Y8Si3PTe3 in No. 166 | r2SCAN+rVV10 | V_zz at the Si nucleus: 0.49 ×10²¹ V/m² | electric field gradient asymmetry η at the silicon nucleus: 0.22 | V_zz at the P nucleus: 0.39 ×10²¹ V/m² | electric field gradient asymmetry η at the phosphorus nucleus: 0.00 | V_zz at the Te nucleus: -3.22 ×10²¹ V/m² | electric field gradient asymmetry η at the tellurium nucleus: 0.45
C20H15OPS2 in P-1 | r2SCAN+rVV10 | V_zz at the P nucleus: 1.37 ×10²¹ V/m² | electric field gradient asymmetry η at the phosphorus nucleus: 0.46 | V_zz at the O nucleus: 8.73 ×10²¹ V/m² | electric field gradient asymmetry η at the oxygen nucleus: 0.08 | size of the O NMR quadrupolar coupling C_Q: 5.40 MHz | highest NQR transition frequency for O: 1.62 MHz
strontium gallate (SrGa2O4) in No. 122 | r2SCAN meta-GGA | V_zz at the Sr nucleus: 11.1 ×10²¹ V/m² | electric field gradient asymmetry η at the strontium nucleus: 0.00 | size of the Sr NMR quadrupolar coupling C_Q: 82.2 MHz | highest NQR transition frequency for Sr: 13.7 MHz | V_zz at the Ga nucleus: -5.54 ×10²¹ V/m² | electric field gradient asymmetry η at the gallium nucleus: 0.69
MgHfPd2Ga2 in No. 164 | r2SCAN meta-GGA | V_zz at the Ga nucleus: 13.6 ×10²¹ V/m² | electric field gradient asymmetry η at the gallium nucleus: 0.00 | size of the Ga NMR quadrupolar coupling C_Q: 56.4 MHz | highest NQR transition frequency for Ga: 28.2 MHz
Ca4Rh in I41/amd | r2SCAN meta-GGA | V_zz at the Ca nucleus: -2.09 ×10²¹ V/m² | electric field gradient asymmetry η at the calcium nucleus: 0.38 | size of the Ca NMR quadrupolar coupling C_Q: 2.06 MHz | highest NQR transition frequency for Ca: 0.435 MHz | V_zz at the Rh nucleus: -5.54 ×10²¹ V/m² | electric field gradient asymmetry η at the rhodium nucleus: 0.00
Mg9In2Bi in No. 123 | r2SCAN meta-GGA | V_zz at the In nucleus: -1.39 ×10²¹ V/m² | electric field gradient asymmetry η at the indium nucleus: 0.00 | size of the In NMR quadrupolar coupling C_Q: 26.0 MHz | highest NQR transition frequency for In: 4.33 MHz | V_zz at the Bi nucleus: 3.70 ×10²¹ V/m² | electric field gradient asymmetry η at the bismuth nucleus: 0.00
KNO in C2/m | r2SCAN meta-GGA | V_zz at the K nucleus: -1.08 ×10²¹ V/m² | electric field gradient asymmetry η at the potassium nucleus: 0.99 | size of the K NMR quadrupolar coupling C_Q: 1.58 MHz | highest NQR transition frequency for K: 0.907 MHz | V_zz at the N nucleus: -8.31 ×10²¹ V/m² | electric field gradient asymmetry η at the nitrogen nucleus: 0.52
BaSr7CoFe7O24 in No. 160 | r2SCAN+U | V_zz at the Ba nucleus: -0.12 ×10²¹ V/m² | electric field gradient asymmetry η at the barium nucleus: 0.00 | size of the Ba NMR quadrupolar coupling C_Q: 0.704 MHz | highest NQR transition frequency for Ba: 0.352 MHz | V_zz at the Co nucleus: -19.1 ×10²¹ V/m² | electric field gradient asymmetry η at the cobalt nucleus: 0.00
YMgZn2Ga2 in P-3m1 | r2SCAN meta-GGA | V_zz at the Zn nucleus: 5.93 ×10²¹ V/m² | electric field gradient asymmetry η at the zinc nucleus: 0.00 | size of the Zn NMR quadrupolar coupling C_Q: 17.5 MHz | highest NQR transition frequency for Zn: 5.24 MHz | V_zz at the Ga nucleus: 8.60 ×10²¹ V/m² | electric field gradient asymmetry η at the gallium nucleus: 0.00
BaYAgSe3 in No. 11 | r2SCAN+rVV10 | V_zz at the Y nucleus: -2.25 ×10²¹ V/m² | electric field gradient asymmetry η at the yttrium nucleus: 0.99
NpHAt2 in No. 160 | r2SCAN+rVV10 | V_zz at the H nucleus: -0.36 ×10²¹ V/m² | electric field gradient asymmetry η at the hydrogen nucleus: 0.05 | size of the H NMR quadrupolar coupling C_Q: 0.025 MHz | highest NQR transition frequency for H: 0.019 MHz
LaPd4In6 in No. 121 | r2SCAN meta-GGA | V_zz at the La nucleus: 11.6 ×10²¹ V/m² | electric field gradient asymmetry η at the lanthanum nucleus: 0.00 | size of the La NMR quadrupolar coupling C_Q: 57.6 MHz | highest NQR transition frequency for La: 12.3 MHz | V_zz at the Pd nucleus: -4.09 ×10²¹ V/m² | electric field gradient asymmetry η at the palladium nucleus: 0.63
BaLaFeTiO6 in No. 216 | r2SCAN+U | V_zz at the Ba nucleus: 0.00 ×10²¹ V/m² | V_zz at the La nucleus: 0.00 ×10²¹ V/m² | V_zz at the Fe nucleus: 0.00 ×10²¹ V/m² | V_zz at the Ti nucleus: -0.036 ×10²¹ V/m² | electric field gradient asymmetry η at the titanium nucleus: 0.00 | size of the Ti NMR quadrupolar coupling C_Q: 0.214 MHz
BaNiCrS3 in No. 63 | r2SCAN meta-GGA | V_zz at the Ba nucleus: -6.63 ×10²¹ V/m² | electric field gradient asymmetry η at the barium nucleus: 0.64 | size of the Ba NMR quadrupolar coupling C_Q: 37.8 MHz | highest NQR transition frequency for Ba: 20.2 MHz | V_zz at the Ni nucleus: -9.25 ×10²¹ V/m² | electric field gradient asymmetry η at the nickel nucleus: 0.05
SrLaMnTaO6 in No. 7 | r2SCAN+U | V_zz at the Sr nucleus: -4.86 ×10²¹ V/m² | electric field gradient asymmetry η at the strontium nucleus: 0.38 | size of the Sr NMR quadrupolar coupling C_Q: 35.9 MHz | highest NQR transition frequency for Sr: 5.91 MHz | V_zz at the La nucleus: -10.8 ×10²¹ V/m² | electric field gradient asymmetry η at the lanthanum nucleus: 0.34
ethylenediammonium tetrachlorocadmate (C2H10CdCl4N2) in No. 14 | r2SCAN+rVV10 | V_zz at the N nucleus: 2.34 ×10²¹ V/m² | electric field gradient asymmetry η at the nitrogen nucleus: 0.11 | size of the N NMR quadrupolar coupling C_Q: 1.16 MHz | highest NQR transition frequency for N: 0.898 MHz | V_zz at the Cd nucleus: -5.17 ×10²¹ V/m² | electric field gradient asymmetry η at the cadmium nucleus: 0.16